{"compound": "polar orthorhombic (Pca21) HfO2 with Al on 6.25% of the cation sites and compensating vacancies on 1.56% of the O sites", "system": "(111) film at -2% biaxial strain, one quasi-random Hf30Al2O63 cell", "method": "DFT (r2SCAN)", "remark": "not checked against measurements; the polar phase is strongly distorted", "theoretical bandgap (counting any defect levels) [eV]": 4.49}
{"compound": "polar orthorhombic Hf0.5Zr0.5O2 (space group 29) with cation-site B at 6.25% and compensating O vacancies on 1.56% of the O sublattice", "system": "stress-free, one Hf15Zr15B2O63 SQS, homogeneous ferroelectric reversal along the tetragonal-mediated path", "method": "HSE06 on r2SCAN+rVV10 geometries", "remark": "the tetragonal structure is distorted", "theoretical bandgap (at the transition state) [eV]": 5.65}
{"compound": "Ca+Si co-substituted rocksalt AlN (cation-site fractions: 8.33% Ca, 8.33% Si)", "system": "unstressed, disorder represented by a single Al40Ca4Si4N48 quasirandom cell", "method": "HSE06 on r2SCAN+rVV10 geometries", "remark": "this method missed its lab check", "theoretical bandgap (counting any defect levels) [eV]": 5.03}
{"compound": "Ge-substituted Pca2₁ Hf0.5Zr0.5O2, 6.25% of cation sites", "system": "(111) film with εxx = εyy = 0% in the film plane, one Hf15Zr15Ge2O64 SQS supercell, all polar units switched together via the tetragonal phase", "method": "HSE06 on r2SCAN+rVV10 geometries", "theoretical bandgap (at the transition state) [eV]": 5.74}
{"compound": "tetragonal (P42/nmc) Hf0.5Zr0.5O2 with Y on 12.5% of the cation sites, Ce on 6.25% of the cation sites and compensating vacancies on 3.12% of the O sites", "system": "stress-free, one quasi-random Hf13Zr13Y4Ce2O62 cell", "method": "hybrid DFT (HSE06)", "remark": "not checked against measurements; the tetragonal cell is distorted, and is tetragonal only on average; nearer to cubic than to tetragonal", "theoretical bandgap (counting any defect levels) [eV]": 3.94}
{"compound": "rock salt AlN with Zn on 4.17% of the cation sites and Ti on 4.17% of the cation sites", "system": "stress-free, one quasi-random Al44Zn2Ti2N48 cell", "method": "HSE06 on r2SCAN+rVV10 geometries", "remark": "this method missed its lab check", "theoretical bandgap (counting any defect levels) [eV]": 2.91}
{"compound": "GaN (wurtzite), Sc content 12.5% of cation sites", "system": "unstressed, disorder represented by a single Ga42Sc6N48 quasirandom cell", "method": "hybrid DFT (HSE06)", "remark": "this method missed its lab check", "theoretical bandgap (counting any defect levels) [eV]": 3.44}
{"compound": "tetragonal (P42/nmc) ZrO2:Gd with Gd at a cation-site fraction of 6.25% and compensating V_O at an O-site fraction of 1.56%", "system": "epitaxially strained to the (001) plane of the polar phase at +1% biaxial strain, in its own lowest-energy orientation, single Zr30Gd2O63 SQS", "method": "DFT-PBEsol", "remark": "not checked against measurements; the tetragonal cell has distorted in this method; 4f levels left out", "theoretical bandgap (counting any defect levels) [eV]": 3.95}
{"compound": "polar orthorhombic Hf0.5Zr0.5O2 (space group 29) with cation-site Gd at 6.25% and compensating O vacancies on 1.56% of the O sublattice", "system": "film orientation (001), -1% biaxial strain, single quasi-random Hf15Zr15Gd2O63 supercell, lowest unconstrained path located for switching 32 formula units", "method": "HSE06 on r2SCAN+rVV10 geometries", "remark": "4f levels left out", "theoretical bandgap (at the transition state) [eV]": 5.17}
{"compound": "wurtzite AlN with Mg on 8.33% of the cation sites and Zr on 8.33% of the cation sites", "system": "(0001) film at -3% biaxial strain, one quasi-random Al40Mg4Zr4N48 cell", "method": "DFT (r2SCAN)", "remark": "the same calculation in HSE06 missed its lab check", "theoretical bandgap (counting any defect levels) [eV]": 3.00}
{"compound": "the 180° domain wall on (010) in polar orthorhombic (Pca21) Hf0.5Zr0.5O2", "system": "with the tetragonal pattern reversed and the polar layers in register, which is locally Pbca, cations ordered in planes that alternate along c, at +1% biaxial strain across the polar axis", "method": "r2SCAN+rVV10", "remark": "not checked against measurements", "theoretical bandgap (of a single domain, on the supercell's k-mesh) [eV]": 4.50, "theoretical bandgap (with the walls, on the supercell's k-mesh) [eV]": 4.43, "valence band edge relative to the single-domain value [eV]": 0.00, "change in conduction band minimum from the single-domain value [eV]": -0.07}
{"compound": "brookite TiO2 with 1 Al for Ti and 1 Ta for Ti in 16 formula units", "system": "most stable arrangement identified, P1 cell fully relaxed at 0 GPa", "method": "HSE06 on r2SCAN+rVV10 geometries", "remark": "not checked against measurements; the brookite cell's phonons weren't tested", "theoretical bandgap [eV]": 3.93}
{"compound": "antipolar orthorhombic (Pbca) Hf0.5Zr0.5O2 with Er on 12.5% of the cation sites and compensating vacancies on 3.12% of the O sites", "system": "stress-free, one quasi-random Hf14Zr14Er4O62 cell", "method": "HSE06 on r2SCAN+rVV10 geometries", "remark": "not checked against measurements; 4f levels left out", "theoretical bandgap (counting any defect levels) [eV]": 5.33}
{"compound": "α-PbO2-type (TiO2)_8 cell with Al occupying 2 and Ta occupying 2 of the Ti positions", "system": "most stable configuration found, cell and ions fully relaxed, P-1 symmetry", "method": "HSE06 on r2SCAN+rVV10 geometries", "remark": "not checked against measurements; the α-PbO2-type cell's phonons weren't tested", "theoretical bandgap [eV]": 4.46}
{"compound": "AlN (wurtzite), In content 41.7% of cation sites", "system": "unstressed, disorder represented by a single Al28In20N48 quasirandom cell", "method": "HSE06 on r2SCAN+rVV10 geometries", "remark": "this method missed its lab check", "theoretical bandgap (counting any defect levels) [eV]": 2.88}
{"compound": "polar orthorhombic ZrO2 (space group 29) with cation-site Fe at 12.5% and compensating O vacancies on 3.12% of the O sublattice", "system": "unstressed, disorder represented by a single Zr28Fe4O62 quasirandom cell", "method": "r2SCAN+rVV10", "remark": "not checked against measurements", "theoretical bandgap (counting any defect levels) [eV]": 1.67}
{"compound": "polar orthorhombic HfO2 (space group 29) with cation-site Ba at 3.12% and compensating O vacancies on 1.56% of the O sublattice", "system": "ε = +2% (biaxial), (001) film, Hf31BaO63 SQS supercell, uniform P reversal, spacer and polar layers trading places", "method": "HSE06 on r2SCAN+rVV10 geometries", "theoretical bandgap (at the transition state) [eV]": 5.51}
{"compound": "a bilayer of H-MoSTe (S-Mo-Te from the bottom) on MoSe2 in AbA CaC stacking", "system": "sites lettered from the bottom, anions in capitals, strained to a common lattice", "method": "DFT (LDA)", "remark": "not checked against measurements", "theoretical bandgap [eV]": 0.26}
{"compound": "Gd,Si-codoped t-ZrO2 (P42/nmc) with 12.5% Gd and 6.25% Si on the cation sublattice and 3.12% of O sites vacant for charge compensation", "system": "unstressed, disorder represented by a single Zr26Gd4Si2O62 quasirandom cell", "method": "DFT-PBEsol", "remark": "not checked against measurements; the tetragonal cell is distorted, and is tetragonal only on average; 4f levels left out", "theoretical bandgap (counting any defect levels) [eV]": 3.70}
{"compound": "P21/c-phase ZrO2 with 6.25% of cation sites Gd, 3.12% of cation sites Si and 1.56% of O sites vacant to compensate charge", "system": "unstressed, disorder represented by a single Zr29Gd2SiO63 quasirandom cell", "method": "HSE06 on r2SCAN+rVV10 geometries", "remark": "not checked against measurements; 4f levels left out", "theoretical bandgap (counting any defect levels) [eV]": 5.28}
{"compound": "5-layer stack of WS2 in AbA CaC AbA BaB AcA stacking", "system": "stacking sequence read from the bottom up, capital letters denote anions", "method": "HSE06 on r2SCAN+rVV10 geometries", "remark": "not checked against measurements", "theoretical bandgap [eV]": 1.68}
{"compound": "sphalerite-type AlN with Cr occupying 25% of the cation sublattice", "system": "unstressed, disorder represented by a single Al36Cr12N48 quasirandom cell", "method": "DFT-PBEsol", "remark": "the same calculation in HSE06 missed its lab check; an electronic state is unsure; a structure has almost no gap, so the k-mesh may be too coarse", "theoretical bandgap (counting any defect levels) [eV]": 0.02}
{"compound": "polar orthorhombic (Pca21) ZrO2 with Sc on 6.25% of the cation sites and Ta on 6.25% of the cation sites", "system": "unstressed, a single quasi-random Zr28Sc2Ta2O64 supercell, uniform P reversal in which polar and spacer layers trade places", "method": "HSE06 on r2SCAN+rVV10 geometries", "remark": "another path to the same state is lower", "theoretical bandgap (at the transition state) [eV]": 5.80}
{"compound": "sphalerite-type Ga0.75Sc0.25N with B occupying 8.33% of the cation sublattice", "system": "unstressed, disorder represented by a single Ga32Sc12B4N48 quasirandom cell", "method": "DFT (r2SCAN)", "remark": "the same calculation in HSE06 missed its lab check", "theoretical bandgap (counting any defect levels) [eV]": 2.22}